Calculated properties

[DFT-PBE] TaTiBa2O6 (space group P4/mmm): density of states within about 0.2 eV of the Fermi energy = 0.228 states/eV per atom
[DFT-PBEsol] HgCdS2 (space group P3m1): volume per atom = 25.2 Å³ per atom
[DFT-PBE] ReNbP (space group Pnma): volumetric mass density = 11.62 g/cm^3, average nearest-neighbour interatomic distance = 2.509 Å, cell parameter a = 6.250 Å, lattice constant b = 3.879 Å, unit-cell edge length c = 7.310 Å, mean bond length between the Re site and its 12 nearest neighbours = 2.747 Å
[DFT (r2SCAN)] AlGaIn2O6 (space group Cm) (remark: doubtful: two programs disagree under PBEsol): mh* (harmonic average over directions) = 2.365 m₀